First-principles data

added fluorine atom in amorphous Ru₇₂B₂₈, mean over cells, without zero-point energy
functional: RPBE on rescaled r2SCAN geometries
remark: not checked against measurements; a most stable site has a host atom moved to another place, and a lower one may have been missed; a site's energy may be too low, if the glass itself settled; for H in metallic glasses such barriers are mostly above the measured ones; a learned potential made the glass
activation energy for diffusion: 2.13 eV

an extra C atom in amorphous Ti35Si22N43, in one cell, at the highest saddle of the easiest endless path, with nearby atoms Si 1.79, Si 1.94, Ti 1.94 Å away, without zero-point energy
functional: RPBE on rescaled r2SCAN geometries
remark: not checked against measurements; a site's energy may be too low, if the glass itself settled; a most stable site has a host atom moved to another place, and a lower one may have been missed; for H in metallic glasses such barriers are mostly above the measured ones; a learned potential made the glass
activation energy for diffusion: 2.59 eV

an extra F atom in amorphous Ta2N, in one cell, at the highest saddle of the easiest endless path, with nearby atoms Ta 2.00, Ta 2.18, N 2.23, Ta 2.39, Ta 2.43 Å away, without zero-point energy
functional: PBEsol on rescaled r2SCAN geometries
remark: not checked against measurements; a site's energy may be too low, if the glass itself settled; a most stable site has a host atom moved to another place, and a lower one may have been missed; for H in metallic glasses such barriers are mostly above the measured ones; a learned potential made the glass
activation energy for diffusion: 2.53 eV

an extra N atom in amorphous Ta75Si25, in one cell, at the highest saddle of the easiest endless path, with nearby atoms Si 1.82, Ta 2.12, Ta 2.14, Ta 2.36, Ta 2.44, Ta 2.65 Å away, without zero-point energy
functional: DFT-r2SCAN
remark: not checked against measurements; the glass itself settled at a site, which makes this unsure; a most stable site has a host atom moved to another place, and a lower one may have been missed; for H in metallic glasses such barriers are mostly above the measured ones; a learned potential made the glass
activation energy for diffusion: 2.67 eV

an extra N atom in amorphous W2C, mean over cells, without zero-point energy
functional: DFT-r2SCAN
remark: not checked against measurements; a most stable site has a host atom moved to another place, and a lower one may have been missed; the chain of hops may not join up in DFT; for H in metallic glasses such barriers are mostly above the measured ones; a learned potential made the glass
activation energy for diffusion: 2.70 eV

added chlorine atom in amorphous Ta₅₀N₃₂O₁₈, in one cell, at the highest saddle of the easiest endless path, with nearby atoms Ta 2.30, Ta 2.33, Ta 2.45, N 2.48, N 2.62, Ta 2.65, Ta 2.90 Å away, without zero-point energy
functional: PBEsol on rescaled r2SCAN geometries
remark: not checked against measurements; a cell of the glass isn't fully settled; the settled glass's own saddles weren't calculated, which makes the barrier unsure; a most stable site has a host atom moved to another place, and a lower one may have been missed; an unconverged hop may be higher; for H in metallic glasses such barriers are mostly above the measured ones; a learned potential made the glass
activation energy for diffusion: 5.19 eV

added oxygen atom in amorphous Ni₆₀Nb₄₀, mean over cells, without zero-point energy
functional: DFT-r2SCAN
remark: not checked against measurements; an unconverged hop may be higher; a most stable site has a host atom moved to another place, and a lower one may have been missed; for H in metallic glasses such barriers are mostly above the measured ones; a learned potential made the glass
activation energy for diffusion: 1.69 eV

an extra S atom in amorphous Ti37Al27C36, mean over cells, without zero-point energy
functional: PBEsol on rescaled r2SCAN geometries
remark: not checked against measurements; a site's energy may be too low, if the glass itself settled; a cell of the glass isn't fully settled; the settled glass's own saddles weren't calculated, which makes the barrier unsure; a most stable site has a host atom moved to another place, and a lower one may have been missed; the glass itself settled at a site, which makes this unsure; for H in metallic glasses such barriers are mostly above the measured ones; a learned potential made the glass
activation energy for diffusion: 2.14 eV

added oxygen atom in amorphous Ti₃₅Si₂₂N₄₃, in one cell, at the highest saddle of the easiest endless path, with nearby atoms Si 1.70, Ti 1.98, Ti 2.09 Å away, without zero-point energy
functional: DFT-r2SCAN
remark: not checked against measurements; a site's energy may be too low, if the glass itself settled; a cell of the glass isn't fully settled; the settled glass's own saddles weren't calculated, which makes the barrier unsure; a most stable site has a host atom moved to another place, and a lower one may have been missed; for H in metallic glasses such barriers are mostly above the measured ones; a learned potential made the glass
activation energy for diffusion: 2.53 eV

an extra Cl atom in amorphous Ru37Ta37N26, in one cell, at the highest saddle of the easiest endless path, with nearby atoms Ru 2.23, Ru 2.26, Ta 2.37, Ta 2.40, Ru 2.48, Ta 2.90 Å away, without zero-point energy
functional: RPBE on rescaled r2SCAN geometries
remark: not checked against measurements; a most stable site has a host atom moved to another place, and a lower one may have been missed; an unconverged hop may be higher; for H in metallic glasses such barriers are mostly above the measured ones; a learned potential made the glass
activation energy for diffusion: 3.19 eV

added sulfur atom in amorphous Ti₃₅Al₁₅N₅₀, in one cell, at the highest saddle of the easiest endless path, with nearby atoms Ti 2.33, Ti 2.41, Ti 2.43, Ti 2.60, N 2.61, N 2.66, Ti 2.96 Å away, without zero-point energy
functional: PBEsol on rescaled r2SCAN geometries
remark: not checked against measurements; a site's energy may be too low, if the glass itself settled; the glass itself settled at a saddle, which makes this unsure; a most stable site has a host atom moved to another place, and a lower one may have been missed; for H in metallic glasses such barriers are mostly above the measured ones; a learned potential made the glass
activation energy for diffusion: 4.63 eV